Rb2HfO4 in No. 15 by r2SCAN → mass density 5.47 g/cm³, signed distance to the hull of all other phases (positive above) 20 meV atom⁻¹, crystal binding energy relative to isolated atoms 5.09 eV/atom
SnGaInZnN4 in No. 113 by r2SCAN → total magnetic moment per atom 0.00 μB/atom